DFT results

According to AM05, neutral aluminum on the iridium site (Al$_{Ir}$) in Ti$_2$IrNiCu$_2$Al$_2$ [P$\bar{4}$m2] (vs. pure elements, 32 atoms/cell) (remark: doubtful: it includes the strain energy of another functional's geometry) has a formation energy of 1.65 eV.